tetragonal La2ZrN2Se2 (space group #139) by RPA@r²SCAN → ΔHf -1.91 eV/atom
monoclinic PbSnZn2Te4 (space group #12), keeping the CdSnZn2Te4 lattice by BLYP → theoretical band gap 0.00 eV
4Hc-tantalum(IV) selenide, biaxially strained by +1% in the (0001) plane by HLE17 → DOS near EF (about ±0.4 eV) 0.723 states/eV per atom
monoclinic Ca5B3O9F (space group #8), shear strain of +2.25% between the [100] and [010] directions by DFT-r2SCAN → effective mass of electrons 0.58 m0
orthorhombic Nb2WMoSe8 (space group #25) by DFT (LDA) → DOS near EF (about ±0.4 eV) 0.413 states/eV per atom
Ca8Te3SeH8 (space group C2/m) by N12 (remark: doubtful) → mh* (harmonic average over directions) 0.534 m0
tetragonal SnPb4S2Te3 (space group #107) by PET-OMat-S (machine-learned potential) → volume 32.1 Å^3/atom
orthorhombic GeSiC3 (space group #44) by PET-OMat-S (machine-learned potential) → isotropic shear modulus μ (Hill approximation) 125.3 GPa, Young's modulus E in the Hill approximation 306.6 GPa, Poisson's ratio νH in the Hill approximation 0.223, speed of sound (longitudinal, polycrystalline) 8.868 km s⁻¹, transverse sound velocity vt of the polycrystalline aggregate 5.293 km s⁻¹, Debye temperature derived from elastic moduli 805.4 K